Compound & Symmetry & Case & Functional & Remark & Result & measured \\
\hline
Sr2Zn3O5 & Immm & - & rigid-ion Morse (force field) & without LO-TO splitting & ω_max(Γ) 633 cm^-1 & - \\
Bi4Pd5Mg4 & R3m, No. 160 & In_Mg defect (13-fold site), doped with 6.25% indium & r2SCAN & - & length of lattice vector a 4.619 Å; c lattice constant 44.96 Å; mean dopant–neighbour distance over the 13 closest atoms 3.080 Å; change in cell volume per atom 0.385 % & - \\
Ce4B3C5 & Pmm2, No. 25 & - & PBEsol & - & DOS within ~0.4 eV of E_F 0.758 states/eV per atom & - \\
Rh3Cr & Pm-3m, No. 221 & Fe_Rh defect, sublattice concentration 1/24 & r2SCAN & doubtful & length of lattice vector a 3.786 Å; mean dopant–neighbour distance over the 12 closest atoms 2.681 Å; change in cell volume per atom 0.026 % & - \\
(100) NiRb2Br5 surface & I4mm, No. 107 & slab thickness = 14.9 Å & HISS & - & magnetic moment 0.12 Bohr magnetons per atom & - \\
Ni2CuSn4 & R-3m & (10-11) surface, 3.6 Å film & PBEsol & - & DOS within ~0.2 eV of E_F 0.715 states/eV per atom & - \\
(110) GaZnIr2 surface & P4/mmm, No. 123 & slab thickness = 8.5 Å & PBEsol & - & work function φ 5.12 eV & - \\
(11-20) Ga2In2STe3 surface & R3m, No. 160 & slab thickness = 6.2 Å & AM05 & - & E_vac − E_CBM 4.12 eV & - \\
CaSeO4 & I41/a & neutral Ca vacancy, 24-atom cell, from the pure elements & r2SCAN & - & formation enthalpy 12.11 eV & - \\
AgCuPt12Zr2 & I4/mmm, No. 139 & - & r2SCAN & - & atomic volume 15.7 Å3/atom & - \\
Pt3VTe8 & P-3m1, No. 164 & Hf_Pt defect (site 2 of 2), sublattice concentration 1/9 & r²SCAN+D3(BJ) & - & DOS within ~0.4 eV of E_F 0.452 states/eV per atom; spin polarization near E_F 39.51 %; total magnetization of the cell 5.393 μB; maximum atom-resolved spin moment 2.134 μB & - \\
V3Co & Pm-3n & Zn substituting for V, 1 in 24 & SG4 & - & DOS within ~0.4 eV of E_F 1.005 states/eV per atom & - \\
(110) GaAgPd2 surface & P4/mmm, No. 123 & slab thickness = 8.2 Å & PBEsol & - & γ_surf 1.32 J m-2 & - \\
CuBaPS4 & I-4, No. 82 & - & HISS & - & theoretical lowest direct band-gap energy E_dir 3.921 eV & - \\
Sn2Ge3Se4Te & Cm & neutral Sn vacancy (next to 5 Se and 1 Te), 30-atom cell, from the pure elements & PBEsol & - & formation enthalpy 0.88 eV & - \\
VIr3 & P63/mmc & (0001) surface, 6.5 Å film & r2SCAN & - & γ_surf 2.79 J m-2 & - \\
BaSrMgZnN & Pmmm & - & PBEsol & - & formation energy -0.31 eV per atom & - \\
Sb2H8IBr & P4mm, No. 99 & - & RPA@r²SCAN & - & formation energy 0.12 eV per atom & - \\
In3Ga2P2Sb3 & Cm & neutral Ga-on-P antisite (next to 4 In), 30-atom cell & HISS & doubtful: the moment doesn't fit the electron count, so bands are partly filled on this k-mesh & theoretical E_LUMO − E_HOMO 0.000 eV; total magnetization of the cell 1 μB; maximum atom-resolved spin moment 0.154 μB & - \\
NiPtMo6 & P4/mmm, No. 123 & Re_Mo defect (next to 8 Mo and 4 Ni), sublattice concentration 1/24 & SG4 & - & DOS within ~0.4 eV of E_F 0.862 states/eV per atom & - \\
CuPt4Ca2Si3 & P-4m2, No. 115 & neutral Cu_Pt defect (site 3 of 3), 30-site supercell & r²SCAN+SOC & - & DOS within ~0.4 eV of E_F 0.476 states/eV per atom & - \\
AuPd3La2P4 & C222, No. 21 & Se_P defect (site 2 of 3), sublattice concentration 1/12 & HSE06 & doubtful: it includes the strain energy of another functional's geometry & substitutional energy 0.49 eV & - \\
CsGeBiBr6 & P312, No. 149 & Sb_Bi defect, doped with 16.7% antimony & HSE06 & - & length of lattice vector a 7.358 Å; c lattice constant 8.173 Å; mean dopant–neighbour distance over the 6 closest atoms 2.817 Å; change in cell volume per atom -0.371 % & - \\
HgCdSTe & R3m, No. 160 & neutral Va_Te defect (next to 3 Cd and 1 Hg), supercell size: 32 atoms, reference: pure elements & PET-OMAD-S (machine-learned potential) & - & formation enthalpy 1.29 eV & - \\
AlPt3 & P4/mbm, No. 127 & Lu_Pt defect (site 2 of 3), sublattice concentration 1/24 & HSE06 & - & substitutional energy -1.91 eV & - \\
Au2CuAgS8 & P2 & - & r2SCAN & - & median optical excitation energy 1.751 eV; ΔE_mix vs. P2/c AuAgS4 and P2/c AuCuS4 14.99 meV/atom & - \\
(10-10) Ag2RhMg3 surface & P-3m1, No. 164 & slab thickness = 3.9 Å & r2SCAN & - & average nearest-neighbour interatomic distance 2.611 Å; slab thickness between the outermost nuclei 3.490 Å; shortest interatomic distance d_min 2.511 Å & - \\
(100) Ga2PtMgSr surface & Imm2, No. 44 & slab thickness = 8.7 Å & r²SCAN+SOC & - & work function φ 3.64 eV & - \\
gallium(II) oxide (GaO) & Immm, No. 71 & (010) face, slab thickness = 6.0 Å & HSE06 & - & average nearest-neighbour interatomic distance 1.909 Å; slab thickness between the outermost nuclei 3.945 Å; shortest interatomic distance d_min 1.890 Å & - \\
TiCoSi & P-62m & Au substituting for Si (next to 6 Co and 3 Ti), 11.1% Au & OFR2 & doubtful: the average over energy may be far from the value at the Fermi level itself, and can even change the other way & DOS within ~0.4 eV of E_F 0.718 states/eV per atom & - \\
elemental silicon (Si) & P2_1/m, No. 11 & - & LDA & - & theoretical band gap E_g 0.18 eV & Si (Fd-3m): band gap = 1.11 eV (300 K) \\
Co5Ge3 & P63/mcm & Pb substituting for Ge, 1 in 12 & optPBE-vdW & doubtful: it includes the strain energy of another functional's geometry & substitutional energy 2.21 eV & - \\